Within r²SCAN, BaCuP (P-6m2) is found to have an effective e$_{33}$ along the optimum direction of 0.28 C/m2, a highest longitudinal piezoelectric charge constant d of 3.0 pC/N, a largest shear piezoelectric modulus d of 6.0 pC/N, a magnitude of the hydrostatic piezoelectric coefficient d$_{h}$ of 0.0 pC/N, a largest longitudinal piezoelectric voltage constant of 18.0 mV m/N and a highest electromechanical coupling constant K² (thickness mode) of 0.4 %.

AgZnGaSe3 (Cm) was studied in r2SCAN+rVV10 and r2SCAN, where its effective e$_{33}$ along the optimum direction equals 0.18 C/m2, its highest longitudinal piezoelectric charge constant d equals 2.7 pC/N, its largest shear piezoelectric modulus d equals 5.2 pC/N, its magnitude of the hydrostatic piezoelectric coefficient d$_{h}$ equals 0.5 pC/N, its largest longitudinal piezoelectric voltage constant equals 31.2 mV m/N and its highest electromechanical coupling constant K² (thickness mode) equals 0.3 %.

Within r2SCAN+rVV10 and r2SCAN, O$_{17}$Pb$_{15}$Ti (Pmm2) is found to have an effective e$_{33}$ along the optimum direction of 0.29 C/m2, a highest longitudinal piezoelectric charge constant d of 7.6 pC/N, a largest shear piezoelectric modulus d of 9.7 pC/N, a magnitude of the hydrostatic piezoelectric coefficient d$_{h}$ of 6.8 pC/N, a largest longitudinal piezoelectric voltage constant of 88.0 mV m/N and a highest electromechanical coupling constant K² (thickness mode) of 1.6 %.

AlCaLaO$_{4}$ (I4mm) was studied in r²SCAN, where its effective e$_{33}$ along the optimum direction equals 2.41 C/m2, its highest longitudinal piezoelectric charge constant d equals 19.4 pC/N, its largest shear piezoelectric modulus d equals 20.3 pC/N, its magnitude of the hydrostatic piezoelectric coefficient d$_{h}$ equals 3.9 pC/N, its largest longitudinal piezoelectric voltage constant equals 89.1 mV m/N and its highest electromechanical coupling constant K² (thickness mode) equals 13.3 %.

Sn3(PO4)F3 (R3) was studied in r²SCAN, where its effective e$_{33}$ along the optimum direction equals 1.19 C/m2, its highest longitudinal piezoelectric charge constant d equals 40.9 pC/N, its largest shear piezoelectric modulus d equals 79.9 pC/N, its magnitude of the hydrostatic piezoelectric coefficient d$_{h}$ equals 22.0 pC/N, its largest longitudinal piezoelectric voltage constant equals 220 mV m/N and its highest electromechanical coupling constant K² (thickness mode) equals 21.2 %.

silicon monosulfide (SiS) (Cmc2$_{1}$) was studied in r2SCAN+rVV10 and r2SCAN, where its effective e$_{33}$ along the optimum direction equals 0.38 C/m2, its highest longitudinal piezoelectric charge constant d equals 3.5 pC/N, its largest shear piezoelectric modulus d equals 3.9 pC/N, its magnitude of the hydrostatic piezoelectric coefficient d$_{h}$ equals 6.5 pC/N, its largest longitudinal piezoelectric voltage constant equals 26.3 mV m/N and its highest electromechanical coupling constant K² (thickness mode) equals 1.1 %.

Within r2SCAN+U+rVV10 and HSE06, RbMnBr3 (P63cm) is found to have an effective e$_{33}$ along the optimum direction of 0.21 C/m2, a largest effective e$_{31}$ of a substrate-clamped film of 0.09 C/m2 and a maximum harvesting FOM (e$_{31}$,f)²/(ε_0ε_r) of 0.08 GPa.

Within r2SCAN+rVV10 and r2SCAN, B$_{2}$Se$_{6}$Sr (Cmc2$_{1}$) is found to have an effective e$_{33}$ along the optimum direction of 0.21 C/m2, a highest longitudinal piezoelectric charge constant d of 10.0 pC/N, a largest shear piezoelectric modulus d of 11.2 pC/N, a magnitude of the hydrostatic piezoelectric coefficient d$_{h}$ of 2.4 pC/N, a largest longitudinal piezoelectric voltage constant of 155 mV m/N and a highest electromechanical coupling constant K² (thickness mode) of 2.1 %.

Within r²SCAN, BeMgO$_{4}$Zn$_{2}$ (I-42m) is found to have an effective e$_{33}$ along the optimum direction of 0.84 C/m2, a highest longitudinal piezoelectric charge constant d of 4.6 pC/N, a largest shear piezoelectric modulus d of 10.5 pC/N, a magnitude of the hydrostatic piezoelectric coefficient d$_{h}$ of 0.0 pC/N, a largest longitudinal piezoelectric voltage constant of 61.9 mV m/N and a highest electromechanical coupling constant K² (thickness mode) of 3.5 %.

Within r²SCAN, AsInOSr (P6$_{3}$mc) is found to have an effective e$_{33}$ along the optimum direction of 0.51 C/m2, a highest longitudinal piezoelectric charge constant d of 6.8 pC/N, a largest shear piezoelectric modulus d of 15.9 pC/N, a magnitude of the hydrostatic piezoelectric coefficient d$_{h}$ of 2.7 pC/N, a largest longitudinal piezoelectric voltage constant of 55.6 mV m/N and a highest electromechanical coupling constant K² (thickness mode) of 2.2 %.

Within r2SCAN+rVV10 and r2SCAN, Ag2ScAlTe4 (I-4) is found to have an effective e$_{33}$ along the optimum direction of 0.07 C/m2, a highest longitudinal piezoelectric charge constant d of 3.7 pC/N, a largest shear piezoelectric modulus d of 10.2 pC/N, a magnitude of the hydrostatic piezoelectric coefficient d$_{h}$ of 0.0 pC/N, a largest longitudinal piezoelectric voltage constant of 42.6 mV m/N and a highest electromechanical coupling constant K² (thickness mode) of 0.1 %.

B$_{6}$BrCs$_{3}$H$_{12}$Se$_{4}$ (P6$_{3}$mc) was studied in r²SCAN, where its effective e$_{33}$ along the optimum direction equals 0.10 C/m2, its highest longitudinal piezoelectric charge constant d equals 4.5 pC/N, its largest shear piezoelectric modulus d equals 4.6 pC/N, its magnitude of the hydrostatic piezoelectric coefficient d$_{h}$ equals 1.8 pC/N, its largest longitudinal piezoelectric voltage constant equals 94.0 mV m/N and its highest electromechanical coupling constant K² (thickness mode) equals 0.8 %.

Within r²SCAN, Cd$_{2}$MgO$_{3}$ (Cc) is found to have an effective e$_{33}$ along the optimum direction of 1.03 C/m2, a highest longitudinal piezoelectric charge constant d of 12.0 pC/N, a largest shear piezoelectric modulus d of 21.1 pC/N, a magnitude of the hydrostatic piezoelectric coefficient d$_{h}$ of 0.6 pC/N, a largest longitudinal piezoelectric voltage constant of 125 mV m/N and a highest electromechanical coupling constant K² (thickness mode) of 7.6 %.

CrGeNbO$_{6}$ (P4$_{2}$nm) was studied in r2SCAN+U and HSE06, where its effective e$_{33}$ along the optimum direction equals 0.98 C/m2, its highest longitudinal piezoelectric charge constant d equals 3.7 pC/N, its largest shear piezoelectric modulus d equals 8.6 pC/N, its magnitude of the hydrostatic piezoelectric coefficient d$_{h}$ equals 1.9 pC/N, its largest longitudinal piezoelectric voltage constant equals 18.9 mV m/N and its highest electromechanical coupling constant K² (thickness mode) equals 1.4 %.

Ga$_{3}$K (I-4m2) was studied in r²SCAN, where its effective e$_{33}$ along the optimum direction equals 0.09 C/m2, its highest longitudinal piezoelectric charge constant d equals 1.7 pC/N, its largest shear piezoelectric modulus d equals 4.4 pC/N, its magnitude of the hydrostatic piezoelectric coefficient d$_{h}$ equals 0.0 pC/N, its largest longitudinal piezoelectric voltage constant equals 6.4 mV m/N and its highest electromechanical coupling constant K² (thickness mode) equals 0.0 %.

Within r²SCAN, κ-gallia is found to have an effective e$_{33}$ along the optimum direction of 0.95 C/m2, a highest longitudinal piezoelectric charge constant d of 7.1 pC/N, a largest shear piezoelectric modulus d of 15.3 pC/N, a magnitude of the hydrostatic piezoelectric coefficient d$_{h}$ of 1.1 pC/N, a largest longitudinal piezoelectric voltage constant of 42.5 mV m/N and a highest electromechanical coupling constant K² (thickness mode) of 2.0 %.

Mg2Mo3O8 (P63mc) was studied in r2SCAN+U, where its effective e$_{33}$ along the optimum direction equals 0.37 C/m2, its highest longitudinal piezoelectric charge constant d equals 2.6 pC/N, its largest shear piezoelectric modulus d equals 6.5 pC/N, its magnitude of the hydrostatic piezoelectric coefficient d$_{h}$ equals 0.5 pC/N, its largest longitudinal piezoelectric voltage constant equals 25.8 mV m/N and its highest electromechanical coupling constant K² (thickness mode) equals 0.5 %.

BiNb$_{3}$O$_{24}$P$_{6}$ (R3) was studied in r²SCAN, where its effective e$_{33}$ along the optimum direction equals 0.24 C/m2, its highest longitudinal piezoelectric charge constant d equals 2.2 pC/N, its largest shear piezoelectric modulus d equals 4.3 pC/N, its magnitude of the hydrostatic piezoelectric coefficient d$_{h}$ equals 3.0 pC/N, its largest longitudinal piezoelectric voltage constant equals 20.5 mV m/N and its highest electromechanical coupling constant K² (thickness mode) equals 0.4 %.

Within r²SCAN, Ba$_{2}$O$_{5}$Sc$_{2}$ (Ima2) is found to have an effective e$_{33}$ along the optimum direction of 0.49 C/m2, a highest longitudinal piezoelectric charge constant d of 4.4 pC/N, a largest shear piezoelectric modulus d of 8.6 pC/N, a magnitude of the hydrostatic piezoelectric coefficient d$_{h}$ of 1.9 pC/N, a largest longitudinal piezoelectric voltage constant of 27.6 mV m/N and a highest electromechanical coupling constant K² (thickness mode) of 0.9 %.

Within r²SCAN, K$_{2}$O$_{12}$P$_{4}$Pb (I-4) is found to have an effective e$_{33}$ along the optimum direction of 0.39 C/m2, a highest longitudinal piezoelectric charge constant d of 11.5 pC/N, a largest shear piezoelectric modulus d of 37.4 pC/N, a magnitude of the hydrostatic piezoelectric coefficient d$_{h}$ of 0.0 pC/N, a largest longitudinal piezoelectric voltage constant of 124 mV m/N and a highest electromechanical coupling constant K² (thickness mode) of 3.2 %.

Within r²SCAN, lithium iodate (LiIO$_{3}$) (P6$_{3}$) is found to have an effective e$_{33}$ along the optimum direction of 1.37 C/m2, a highest longitudinal piezoelectric charge constant d of 27.9 pC/N, a largest shear piezoelectric modulus d of 55.8 pC/N, a magnitude of the hydrostatic piezoelectric coefficient d$_{h}$ of 28.2 pC/N, a largest longitudinal piezoelectric voltage constant of 268 mV m/N and a highest electromechanical coupling constant K² (thickness mode) of 35.2 %.

Within r2SCAN+rVV10 and r2SCAN, ordered Sn$_{0.5}$Si$_{0.5}$Se$_{2}$ (P-42c) is found to have an effective e$_{33}$ along the optimum direction of 0.10 C/m2, a highest longitudinal piezoelectric charge constant d of 3.6 pC/N, a largest shear piezoelectric modulus d of 13.0 pC/N, a magnitude of the hydrostatic piezoelectric coefficient d$_{h}$ of 0.0 pC/N, a largest longitudinal piezoelectric voltage constant of 40.3 mV m/N and a highest electromechanical coupling constant K² (thickness mode) of 0.2 %.

MgS$_{14}$Si$_{2}$Y$_{6}$ (P3) was studied in r²SCAN, where its effective e$_{33}$ along the optimum direction equals 1.81 C/m2, its highest longitudinal piezoelectric charge constant d equals 43.5 pC/N, its largest shear piezoelectric modulus d equals 48.3 pC/N, its magnitude of the hydrostatic piezoelectric coefficient d$_{h}$ equals 8.1 pC/N, its largest longitudinal piezoelectric voltage constant equals 165 mV m/N and its highest electromechanical coupling constant K² (thickness mode) equals 17.9 %.

Pt$_{4}$Sb$_{4}$Ti$_{3}$ (I-42m) was studied in r²SCAN, where its effective e$_{33}$ along the optimum direction equals 0.34 C/m2, its highest longitudinal piezoelectric charge constant d equals 2.8 pC/N, its largest shear piezoelectric modulus d equals 5.1 pC/N, its magnitude of the hydrostatic piezoelectric coefficient d$_{h}$ equals 0.0 pC/N, its largest longitudinal piezoelectric voltage constant equals 14.6 mV m/N and its highest electromechanical coupling constant K² (thickness mode) equals 0.3 %.

Within r2SCAN+rVV10 and r2SCAN, BeCdSn2As4 (I-4) is found to have an effective e$_{33}$ along the optimum direction of 0.04 C/m2, a highest longitudinal piezoelectric charge constant d of 0.5 pC/N, a largest shear piezoelectric modulus d of 1.9 pC/N, a magnitude of the hydrostatic piezoelectric coefficient d$_{h}$ of 0.0 pC/N, a largest longitudinal piezoelectric voltage constant of 4.0 mV m/N and a highest electromechanical coupling constant K² (thickness mode) of 0.0 %.

Within r2SCAN+rVV10 and r2SCAN, Se2S (P21) is found to have an effective e$_{33}$ along the optimum direction of 0.17 C/m2, a highest longitudinal piezoelectric charge constant d of 10.9 pC/N, a largest shear piezoelectric modulus d of 20.5 pC/N, a magnitude of the hydrostatic piezoelectric coefficient d$_{h}$ of 5.7 pC/N, a largest longitudinal piezoelectric voltage constant of 154 mV m/N and a highest electromechanical coupling constant K² (thickness mode) of 2.0 %.

Ag$_{2}$GeMgTe$_{4}$ (I-42m) was studied in r2SCAN+rVV10 and r2SCAN, where its effective e$_{33}$ along the optimum direction equals 0.08 C/m2, its highest longitudinal piezoelectric charge constant d equals 2.3 pC/N, its largest shear piezoelectric modulus d equals 4.3 pC/N, its magnitude of the hydrostatic piezoelectric coefficient d$_{h}$ equals 0.0 pC/N, its largest longitudinal piezoelectric voltage constant equals 21.0 mV m/N and its highest electromechanical coupling constant K² (thickness mode) equals 0.1 %.

Within r2SCAN+rVV10 and r2SCAN, BaSrAs2 (P-62m) is found to have an effective e$_{33}$ along the optimum direction of 0.03 C/m2, a highest longitudinal piezoelectric charge constant d of 0.7 pC/N, a largest shear piezoelectric modulus d of 1.4 pC/N, a magnitude of the hydrostatic piezoelectric coefficient d$_{h}$ of 0.0 pC/N, a largest longitudinal piezoelectric voltage constant of 7.8 mV m/N and a highest electromechanical coupling constant K² (thickness mode) of 0.0 %.

Within r²SCAN, ordered Mg$_{0.2}$Cd$_{0.8}$O (I-4) is found to have an effective e$_{33}$ along the optimum direction of 1.02 C/m2, a highest longitudinal piezoelectric charge constant d of 14.0 pC/N, a largest shear piezoelectric modulus d of 24.6 pC/N, a magnitude of the hydrostatic piezoelectric coefficient d$_{h}$ of 0.0 pC/N, a largest longitudinal piezoelectric voltage constant of 128 mV m/N and a highest electromechanical coupling constant K² (thickness mode) of 6.9 %.

Within r2SCAN+rVV10 and r2SCAN, Al$_{5}$Sb$_{3}$Te$_{3}$ (Pmm2) is found to have an effective e$_{33}$ along the optimum direction of 0.12 C/m2, a highest longitudinal piezoelectric charge constant d of 1.8 pC/N, a largest shear piezoelectric modulus d of 4.2 pC/N, a magnitude of the hydrostatic piezoelectric coefficient d$_{h}$ of 1.4 pC/N, a largest longitudinal piezoelectric voltage constant of 19.6 mV m/N and a highest electromechanical coupling constant K² (thickness mode) of 0.2 %.

Within r2SCAN+rVV10 and r2SCAN, InLa$_{3}$Se$_{6}$ (Cmc2$_{1}$) is found to have an effective e$_{33}$ along the optimum direction of 0.06 C/m2, a highest longitudinal piezoelectric charge constant d of 1.5 pC/N, a largest shear piezoelectric modulus d of 3.2 pC/N, a magnitude of the hydrostatic piezoelectric coefficient d$_{h}$ of 0.3 pC/N, a largest longitudinal piezoelectric voltage constant of 12.0 mV m/N and a highest electromechanical coupling constant K² (thickness mode) of 0.0 %.

La4VOSe6 (P63mc) was studied in r2SCAN and PBEsol+U, where its effective e$_{33}$ along the optimum direction equals 0.26 C/m2, its highest longitudinal piezoelectric charge constant d equals 2.8 pC/N, its largest shear piezoelectric modulus d equals 6.1 pC/N, its magnitude of the hydrostatic piezoelectric coefficient d$_{h}$ equals 1.6 pC/N, its largest longitudinal piezoelectric voltage constant equals 14.8 mV m/N and its highest electromechanical coupling constant K² (thickness mode) equals 0.3 %.